DFT results

reaction Ni(CH2CHCH2)(Cp)* + O* → Ni(Cp)* + CH2CHCH2O* on Ni(111) by r2SCAN+rVV10//rev-vdW-DF2 (remark: the same calculation in rev-vdW-DF2 missed its lab check; the path may rise further; only an estimate, as no saddle converged) => activation barrier from the separately adsorbed reactants 0.24 eV
*CH$_{3}$C(CH$_{3}$)O + *O → *CH$_{3}$C(CH$_{2}$)O + *OH on W(110) by optB88-vdW//rev-vdW-DF2 (remark: the same calculation in rev-vdW-DF2 missed its lab check) => activation barrier from the separately adsorbed reactants 1.40 eV
reaction Ru(Me-amd)2(CO)2* + O* → Ru(Me-amd)2(CO)* + CO2* on Ru(0001), Me-amd: N,N'-dimethylacetamidinate by RPBE//rev-vdW-DF2 (remark: the saddle is only one stage's, and another may be higher; a lower path, on which other bonds change too, may exist; the barrier may be far too high, as the path may not begin at the reactant's lowest pose; DFT didn't follow the whole path) => activation barrier from the separately adsorbed reactants 1.98 eV
MoOCl$_{4}$* + Si* → MoOCl$_{3}$* + SiCl* step on Si-terminated Mo$_{3}$Si(110) bearing a Si precoverage of 8.9 atoms per nm², periodic surface cell of 1.35 square nanometres by RPBE//rev-vdW-DF2 (remark: an adsorbed state may be short-lived; it may split as it lands; only an estimate, as no saddle converged; the top lies below the separated reactants or products) => activation barrier from the separately adsorbed reactants -0.36 eV
reaction RhCp(CO)2* + O* → Rh(CO)2* + cyclo[CH(O)CHCHCHCH]* on Rh(211) by rev-vdW-DF2 (remark: this method missed its lab check; a bond is so stretched that an adsorbate may be little more than its pieces; the barrier may be far too high, as the path may not begin at the reactant's lowest pose) => activation barrier from the separately adsorbed reactants 1.86 eV
elementary step cyclo[CCHCHCHCHCH]* + O* -> cyclo[CCCHCHCHCH]* + OH* on the Ir(100) surface by RPBE//rev-vdW-DF2 (remark: the barrier may be too low, as DFT didn't follow the whole path) => activation barrier from the separately adsorbed reactants 0.88 eV
*AlH$_{3}$Cl + *Cu → *AlH$_{2}$Cl + *CuH on CuAl$_{2}$(101) (θ phase, Al/Cu-terminated) by optB88-vdW//rev-vdW-DF2 (remark: the same calculation in rev-vdW-DF2 missed its lab check; the saddle is only one stage's, and another may be higher; DFT didn't follow the whole path) => activation barrier from the separately adsorbed reactants 0.25 eV
reaction Al(N(CH3)2)3* + ZrCp2Cl2* → Al(N(CH3)2)3Cl* + ZrCp2Cl* on Al-terminated D023-ZrAl3(110) by RPBE//rev-vdW-DF2 => activation barrier from the separately adsorbed reactants 1.75 eV
reaction MoCp2Cl2* + Zn* → MoCp2Cl* + ZnCl* on Mo(110) precovered with 14.3 Zn per nm², periodic surface cell of 1.75 square nanometres by optB88-vdW//rev-vdW-DF2 (remark: the same calculation in rev-vdW-DF2 missed its lab check on clean surfaces' barriers; the path may rise further; only an estimate, as no saddle converged) => activation barrier from the separately adsorbed reactants 0.20 eV
*NH$_{3}$ + *O → *NH$_{2}$ + *OH over Si-terminated HfSi(210) (cell axes b < c < a) by rev-vdW-DF2 (remark: this method missed its lab check) => activation barrier from the separately adsorbed reactants 1.38 eV
reaction SiH4* + Cl* → SiH3* + HCl* on Si-terminated MnP-type RhSi(011) (axes b < a < c) precovered with 8.8 Cl per nm², periodic surface cell of 1.58 square nanometres by r2SCAN+rVV10//rev-vdW-DF2 (remark: the same calculation in rev-vdW-DF2 missed its lab check on clean surfaces' barriers; DFT didn't follow the whole path) => activation barrier from the separately adsorbed reactants 0.87 eV, reverse activation barrier from the separately adsorbed products 1.47 eV
*Al(N(CH3)2)2 + *RuF5 → *Al(N(CH3)2)2F + *RuF4 step over the Al–Ru-terminated RuAl (110) facet by optB88-vdW//rev-vdW-DF2 (remark: the same calculation in rev-vdW-DF2 missed its lab check; a lower path, on which other bonds change too, may exist) => activation barrier from the separately adsorbed reactants 0.28 eV
reaction Hf(N(CH3)2)2(NH2)(Cp)* + H* → Hf(N(CH3)2)(NH2)(Cp)* + HN(CH3)2* on Hf/N-terminated HfN(100) by RPBE//rev-vdW-DF2 (remark: a much lower path may exist) => activation barrier from the separately adsorbed reactants 2.03 eV
NH$_{3}$* + F* -> NH$_{2}$* + HF* step on the Al-terminated Ni$_{2}$Al$_{3}$(10$\bar{1}$1) slab by optB88-vdW//rev-vdW-DF2 (remark: the same calculation in rev-vdW-DF2 missed its lab check; a lower minimum lies just before the saddle) => activation barrier from the separately adsorbed reactants 1.53 eV
reaction Ti(N(CH3)2)3(Cp)* + H* → Ti(N(CH3)2)3* + CpH* on Si-terminated C54-TiSi2(111) precovered with 13.2 H per nm², periodic surface cell of 1.82 square nanometres by rev-vdW-DF2 (remark: this method missed its lab check on clean surfaces' barriers; the surface itself rearranges; the layer rearranges into a lower form than its reference; the layer has a lower arrangement that the search missed; the search may have missed a lower arrangement of the layer; may include a further rebuilding of the surface; the barrier may be too low, as DFT didn't follow the whole path; only an estimate, as no saddle converged) => activation barrier from the separately adsorbed reactants 1.38 eV
surface step Si$_{2}$H$_{6}$* + Cl* → SiH$_{3}$SiH$_{2}$* + HCl* on the Si-terminated NiSi$_{2}$(111) surface carrying 8.7 preadsorbed Cl per nm², periodic surface cell of 1.15 square nanometres by optB88-vdW//rev-vdW-DF2 (remark: the same calculation in rev-vdW-DF2 missed its lab check on clean surfaces' barriers; the surface itself rearranges; the layer rearranges into a higher form than its reference, and a lower one may exist; the barrier may be too high, as the path starts above the reactants' lowest state; a lower path, on which other bonds change too, may exist) => activation barrier from the separately adsorbed reactants 2.72 eV, reverse activation barrier from the separately adsorbed products 2.03 eV
TiI4* + SiI3* -> TiI3* + SiI4* on Si/Ti-terminated Ti5Si3 (0001) by rev-vdW-DF2 (remark: this method missed its lab check; the program warned about an electronic state; the barrier may be far too high, as the path may not begin at the reactant's lowest pose) => activation barrier from the separately adsorbed reactants 3.36 eV
reaction CuCl* + Al* → AlCl* + Cu* on Al/Cu-terminated η2-CuAl(001) (axes b < c < a) by RPBE//rev-vdW-DF2 (remark: the saddle is only one stage's, and another may be higher; DFT didn't follow the whole path) => activation barrier from the separately adsorbed reactants 0.65 eV
reaction Co(CH$_{2}$CHCH$_{2}$)* + H* → Co* + CH$_{3}$CHCH$_{2}$* on Co/Si-terminated CoSi$_{2}$(110) by RPBE//rev-vdW-DF2 (remark: the saddle is only one stage's, and another may be higher; DFT didn't follow the whole path) => activation barrier from the separately adsorbed reactants 0.53 eV
the reaction Si3H8* + F* → SiH3SiH2SiH2* + HF* on Si-terminated PtSi(011) (axes b < a < c) precovered with 5.1 F per nm², 1.58 nm² cell by rev-vdW-DF2 (remark: this method missed its lab check on clean surfaces' barriers; it may split as it lands; the surface itself rearranges) => activation barrier from the separately adsorbed reactants 1.97 eV